Computed values

According to r²SCAN, the (100) surface of K2CdGeSe4 in I-4 (3.8 Å film) has an EA of 3.49 eV.